Simulation summary

| Formula | Space group | Method | Result | expt. |
|---|---|---|---|---|
| Mn<sub>3</sub>Fe<sub>2</sub>Si<sub>3</sub> | P6<sub>3</sub>/mcm | DFT (PBE) | density 6.48 g/cm³; energy above competing phases 53 meV/atom; cohesive energy 4.76 eV/atom; states at Fermi level 0.87 per eV per atom | - |
| NaBa<sub>4</sub>Sb<sub>3</sub>O<sub>12</sub> | Im-3m | DFT (PBE) | density 6.33 g/cm³; energy above competing phases -12 meV/atom; cohesive energy 4.81 eV/atom | density 6.65 g/cm³ (cubic) |
| Bi<sub>2</sub>OS<sub>2</sub> | P4/nmm | DFT (PBE) | density 7.33 g/cm³; energy above competing phases -9 meV/atom; cohesive energy 3.52 eV/atom | - |
| NaTl<sub>4</sub>Te<sub>2</sub>I | I4/mcm | r2SCAN+rVV10 | density 7.77 g/cm³; energy above competing phases 5 meV/atom; cohesive energy 2.75 eV/atom | - |
| NaRuO2 | C2/m | r2SCAN meta-GGA | density 6.02 g/cm³; energy above competing phases 62 meV/atom; cohesive energy 4.57 eV/atom | - |
| K3Co2O3(PO4) | P1 | DFT (PBE) | density 2.85 g/cm³; energy above competing phases 85 meV/atom; cohesive energy 4.58 eV/atom | - |
| Rh<sub>3</sub>AgZn<sub>4</sub> | P4/mmm | r2SCAN meta-GGA | density 10.25 g/cm³; cohesive energy 3.53 eV/atom; states at Fermi level 0.244 per eV per atom | - |
| CoGa3 | P42/mnm | DFT (PBE) | density 7.01 g/cm³; energy above competing phases -60 meV/atom; cohesive energy 3.48 eV/atom; states at Fermi level 0.22 per eV per atom | - |